Q: What does RPBE give for a single vacancy neighboring a substitutional copper dopant (VTa–CuTa) in bcc Ta (most stable configuration on the diffusion path) (remark: the same calculation in PBEsol missed its lab check)?
A: The lowest principal value of the force dipole tensor (positive when it dilates the crystal) is -16.3 eV, the second-largest principal component of the elastic dipole tensor (positive if the defect expands the lattice) is -16.3 eV and the elastic dipole tensor, max. principal value (> 0 for expansion) is -15.6 eV.

Task: estimate the HSE06 result for lanthanum in an interstitial position (La_i) in sinoite (Si2N2O) (most stable configuration on the diffusion path) (remark: not checked against measurements).
Answer: minimum principal component of the elastic dipole tensor, charge state +3, Fermi level at the valence band maximum (positive for expansion) -1.0 eV, middle eigenvalue of the elastic dipole tensor, charge state +3, E_F at the valence band maximum (positive for lattice expansion) 2.5 eV and maximum eigenvalue of the elastic dipole tensor P_ij for q = +3 and E_F = E_VBM (positive = expansive) 12.7 eV

Task: estimate the r2SCAN result for a substitutional beryllium dopant (BeSi) in diamond cubic Si in Fd-3m, cubic (lowest-energy configuration for each charge state) (remark: the spin is unsure).
Answer: lowest principal value of the force dipole tensor at defect charge q = 0 (positive when it dilates the crystal) -6.2 eV, median of the three elastic dipole tensor eigenvalues for the defect with charge 0 (positive when the crystal tends to expand) -6.2 eV and P_1 in the 0 charge state (elastic dipole principal values ordered P_1 ≥ P_2 ≥ P_3, positive for dilatation of the crystal) 1.3 eV

Q: What does r2SCAN give for substitutional tellurium on the oxygen site (TeO) in monoclinic ZrO2 (lowest-energy configuration for each charge state) (remark: not checked against measurements)?
A: The minimum principal component of the elastic dipole tensor, charge state +2, Fermi level at the valence band maximum (positive for expansion) is 19.5 eV, the middle eigenvalue of the elastic dipole tensor, charge state +2, E_F at the valence band maximum (positive for lattice expansion) is 21.9 eV and the maximum eigenvalue of the elastic dipole tensor P_ij for q = +2 and E_F = E_VBM (positive = expansive) is 27.9 eV.

Task: estimate the HSE06 result for substitutional phosphorus on the oxygen site (PO) in InGaZnO4 in P2/m, monoclinic (ordered cations, ground-state configuration in each charge state) (remark: not checked against measurements).
Answer: minimum principal component of the elastic dipole tensor, charge state +1, Fermi level at the valence band maximum (positive for expansion) 8.7 eV, middle eigenvalue of the elastic dipole tensor, charge state +1, E_F at the valence band maximum (positive for lattice expansion) 17.4 eV and maximum eigenvalue of the elastic dipole tensor P_ij for q = +1 and E_F = E_VBM (positive = expansive) 33.1 eV

Task: estimate the HSE06 result for a nitrogen vacancy neighboring substitutional arsenic on the nitrogen site (VN–AsN) in β-Si3N4 in P63/m, hexagonal (most stable configuration on the diffusion path) (remark: not checked against measurements).
Answer: minimum principal component of the elastic dipole tensor, charge state +1, Fermi level at the valence band maximum (positive for expansion) 1.0 eV, middle eigenvalue of the elastic dipole tensor, charge state +1, E_F at the valence band maximum (positive for lattice expansion) 19.4 eV and maximum eigenvalue of the elastic dipole tensor P_ij for q = +1 and E_F = E_VBM (positive = expansive) 32.3 eV

Q: What does r2SCAN give for Li on Al's site in wurtzite AlN in P63mc (in its lowest form at each charge) (remark: not checked against measurements)?
A: The minimum principal component of the elastic dipole tensor, charge state -2, Fermi level at the valence band maximum (positive for expansion) is -8.5 eV, the middle eigenvalue of the elastic dipole tensor, charge state -2, E_F at the valence band maximum (positive for lattice expansion) is 13.0 eV and the maximum eigenvalue of the elastic dipole tensor P_ij for q = -2 and E_F = E_VBM (positive = expansive) is 13.0 eV.

Q: What does RPBE give for Au on Mo's site next to a vacancy of Mo in Mo in Im-3m (in the lowest form on its migration path) (remark: the same calculation in PBEsol missed its lab check)?
A: The lowest principal value of the force dipole tensor (positive when it dilates the crystal) is -9.6 eV, the second-largest principal component of the elastic dipole tensor (positive if the defect expands the lattice) is -5.7 eV and the elastic dipole tensor, max. principal value (> 0 for expansion) is -5.7 eV.

Q: What does r2SCAN give for interstitial H next to interstitial H in HfSiO4 in I41/amd (in its lowest form at each charge) (remark: not checked against measurements)?
A: The minimum principal component of the elastic dipole tensor, charge state -2, Fermi level at the valence band maximum (positive for expansion) is -1.6 eV, the middle eigenvalue of the elastic dipole tensor, charge state -2, E_F at the valence band maximum (positive for lattice expansion) is 5.3 eV and the maximum eigenvalue of the elastic dipole tensor P_ij for q = -2 and E_F = E_VBM (positive = expansive) is 22.4 eV.

Task: estimate the PBEsol result for potassium in an interstitial position (K_i) in low quartz (SiO2) (most stable configuration on the diffusion path) (remark: depends on the cell's size; not checked against measurements).
Answer: minimum principal component of the elastic dipole tensor, charge state +1, Fermi level at the valence band maximum (positive for expansion) 3.2 eV, middle eigenvalue of the elastic dipole tensor, charge state +1, E_F at the valence band maximum (positive for lattice expansion) 5.3 eV and maximum eigenvalue of the elastic dipole tensor P_ij for q = +1 and E_F = E_VBM (positive = expansive) 10.2 eV

Q: What does DD-r²SCAN give for platinum in an interstitial position (Pt_i) in 4H-SiC (lowest-energy configuration for each charge state) (remark: not checked against measurements)?
A: The minimum principal component of the elastic dipole tensor, charge state +1, Fermi level at the valence band maximum (positive for expansion) is 21.9 eV, the middle eigenvalue of the elastic dipole tensor, charge state +1, E_F at the valence band maximum (positive for lattice expansion) is 32.4 eV and the maximum eigenvalue of the elastic dipole tensor P_ij for q = +1 and E_F = E_VBM (positive = expansive) is 39.9 eV.

Q: What does HSE06 give for Te on Ge's site next to a vacancy of Ge in diamond-cubic Ge in Fd-3m (in the lowest form on its migration path) (remark: the same calculation in r2SCAN missed its lab check)?
A: The minimum principal component of the elastic dipole tensor, charge state -2, Fermi level at the valence band maximum (positive for expansion) is -3.6 eV, the middle eigenvalue of the elastic dipole tensor, charge state -2, E_F at the valence band maximum (positive for lattice expansion) is -2.4 eV and the maximum eigenvalue of the elastic dipole tensor P_ij for q = -2 and E_F = E_VBM (positive = expansive) is -2.4 eV.